Calculated properties

## extra O atom at an interstitial site near the amorphous ZrO2/amorphous Al2O3 interface, inside the amorphous Al2O3 film, 4.9 Å off interface 1, +2 state bonded to 2 aluminum and 1 oxygen, -2 state bonded to 4 aluminum
TASK results
remark: one site in one model; not converged with the cell's size; the same calculation in HSE06 missed its lab check
effective correlation energy U (charge +1): 0.48 eV

## the gas-phase ligand exchange MoF5 + AlH(CH3)2 → MoHF4 + Al(CH3)2F
ωB97X-D3(BJ) results
reaction entropy at 298 K and 1 bar: 0.1 J/(mol K)
zero-point contribution to the reaction enthalpy: 4.6 kJ/mol

## 4H-CSi in P6_3mc, Cl-C pair (Cl_C–C_Si), 4H polytype, charge +3, on the Si site with 4 C at 1.88 to 1.89 Å and the C site with 4 Si at 1.88 to 1.90 Å, atom: Cl with 3 Si at 2.22 to 2.23 Å and 1 C at 2.49 Å, part of the defect
DFT (r2SCAN) results
Bader charge of Cl (ground state): -0.88 e

## Al(CH3)Cl2 adsorbed on Al/Cu-terminated θ-CuAl2(101)
rev-vdW-DF2 results
remark: this method missed its lab check on binding energies
harmonic free energy of adsorption at 10 Pa (200 °C): -0.12 eV
harmonic free energy of adsorption at 10 Pa (300 °C): 0.14 eV
harmonic free energy of adsorption at 10 Pa (400 °C): 0.39 eV

## am-Ta2O5 with a surface OH concentration of 4.7 per nm², Cl atom (bonded to Hf, and to Ta of the surface) of intact adsorbed HfCl4, coverage 0.79 × 10¹⁴ cm⁻²
r²SCAN ΔSCF on r²SCAN+rVV10 geometries results
remark: not checked against measurements; one small patch, and a learned potential made the glass; the surface is metastable, as it has a lower form
core-level Cl 2p3/2 binding-energy shift (relative to Cl bonded to Hf in gaseous HfCl4): -2.81 eV
initial-state part of the Cl 2p3/2 shift (relative to Cl bonded to Hf in gaseous HfCl4): -1.48 eV
final-state (screening) part of the Cl 2p3/2 shift (relative to Cl bonded to Hf in gaseous HfCl4): -1.33 eV

## m-ZrO2 (space group P21/c) with substitutional Gd at 12.5% of cation sites and F at 6.25% of anion sites, zero stress, one Zr28Gd4O60F4 special quasirandom structure (SQS)
HSE06 on r²SCAN+rVV10 geometries results
remark: not checked against measurements
energy relative to the polar Pca21 phase: -50.3 meV per formula unit

## amorphous Ga-Zn mixed oxide with a molar Ga-to-Zn ratio of 1:5, O atom (of a hydroxyl; neighbours Zn at 2.02 Å (which has 4 O), Zn at 2.06 Å (4 O), Zn at 2.07 Å (2 O); H at 1.017 Å; 1.02 Å from the defect) at interstitial H (charge -1; as a hydroxyl; nearest metals Zn at 2.5 Å, Zn at 2.5 Å, Zn at 2.6 Å, Zn at 2.6 Å and Zn at 2.9 Å)
r²SCAN ΔSCF results
remark: a learned potential made the glass; it may ionize in a larger cell; metals trap two of the electrons, and in HSE06 such forms are almost never as stable as charge +1; includes a lasting rearrangement of the glass; without the cell's charged background, about 0.2 eV higher per unit of positive charge
core-level O 1s binding-energy shift (relative to its element's mean in the defect-free film): 0.69 eV

## gas-phase dissociation W(CO)4(NCMe) → W(CO)3(NCMe) + CO, NCMe: acetonitrile
ωB97M-V//ωB97X-D3(BJ) results
remark: not checked against measurements
bond dissociation energy at 0 K: 1.87 eV